Formula	Space group	System	Method	Remark	Result
FeCoNi3	Cmcm	-	EAM (force field)	-	shear modulus (Hill average) 68.16 GPa; Young's modulus (Hill average) 179.7 GPa; Poisson's ratio (Hill average) 0.318; longitudinal speed of sound in a polycrystal 5.414 km/s; transverse speed of sound in a polycrystal 2.798 km/s; elastic Debye temperature 418.1 K
InMnNi6	P4/mmm	-	SevenNet-l3i5 (machine-learned potential)	-	shear modulus (Hill average) 66.42 GPa; Young's modulus (Hill average) 174.2 GPa; elastic constant C11 213.5 GPa; elastic constant C12 118.1 GPa; elastic constant C13 129.0 GPa; elastic constant C33 208.2 GPa
AgAuTa3	Fmm2	Fmm2 order	EAM (force field)	doubtful: it relaxed to a cell whose proportions differ from the given one's by over 8%	shear modulus (Hill average) 45.17 GPa; Young's modulus (Hill average) 123.0 GPa; highest zone-centre vibration of the computed cell 155.9 cm⁻¹; energy relative to the I4mm order -2.282 meV/atom; Poisson's ratio (Hill average) 0.362; longitudinal speed of sound in a polycrystal 3.676 km/s
CoPTi	F-43m	-	PET-OMat-S (machine-learned potential)	-	shear modulus (Hill average) 100.5 GPa; Young's modulus (Hill average) 254.8 GPa; elastic constant C11 301.7 GPa; elastic constant C12 123.3 GPa; elastic constant C44 108.9 GPa; Poisson's ratio (Hill average) 0.268
AlAsIn4Sb4	I-4m2	-	MACE-MPA-0 (machine-learned potential)	-	shear modulus (Hill average) 19.20 GPa; Young's modulus (Hill average) 50.39 GPa; elastic constant C11 76.94 GPa; elastic constant C12 21.05 GPa; elastic constant C13 37.02 GPa; elastic constant C33 58.99 GPa
Ga3InP3Sb	P3m1	-	r2SCAN meta-GGA	-	shear modulus (Hill average) 40.13 GPa; Young's modulus (Hill average) 101.0 GPa; elastic constant C11 124.9 GPa; elastic constant C12 48.15 GPa; elastic constant C13 31.01 GPa; elastic constant C33 159.2 GPa
Fe5Ta4Ti	P4/mmm	-	PET-OMat-S (machine-learned potential)	-	shear modulus (Hill average) 64.18 GPa; Young's modulus (Hill average) 173.8 GPa; elastic constant C11 282.4 GPa; elastic constant C12 152.4 GPa; elastic constant C13 155.4 GPa; elastic constant C33 294.5 GPa
BaO6SnV2	P4/mmm	-	SevenNet-0 (machine-learned potential)	-	shear modulus (Hill average) 60.58 GPa; Young's modulus (Hill average) 160.6 GPa; elastic constant C11 195.3 GPa; elastic constant C12 123.4 GPa; elastic constant C13 113.8 GPa; elastic constant C33 305.3 GPa
HfNi3P4PdTi2	Pm	-	MACE-MPA-0 (machine-learned potential)	-	shear modulus (Hill average) 64.11 GPa; Young's modulus (Hill average) 166.7 GPa; Poisson's ratio (Hill average) 0.300; longitudinal speed of sound in a polycrystal 5.611 km/s; transverse speed of sound in a polycrystal 2.999 km/s; elastic Debye temperature 409.8 K
Al4GaPSb4	R3m	-	MACE-MPA-0 (machine-learned potential)	-	shear modulus (Hill average) 26.35 GPa; Young's modulus (Hill average) 68.49 GPa; elastic constant C11 96.14 GPa; elastic constant C12 39.18 GPa; elastic constant C13 33.58 GPa; elastic constant C33 108.4 GPa
Ga4PdSc5	P4/mmm	-	PET-OMat-S (machine-learned potential)	-	shear modulus (Hill average) 32.95 GPa; Young's modulus (Hill average) 87.16 GPa; elastic constant C11 101.7 GPa; elastic constant C12 76.64 GPa; elastic constant C13 72.44 GPa; elastic constant C33 92.71 GPa
Cu2Ru3Ti2W	P4mm	on the lattice of Ta2Ti2WRu3	SevenNet-0 (machine-learned potential)	-	shear modulus (Hill average) 27.61 GPa; Young's modulus (Hill average) 77.23 GPa; elastic constant C11 152.9 GPa; elastic constant C12 108.0 GPa; elastic constant C13 117.0 GPa; elastic constant C33 152.5 GPa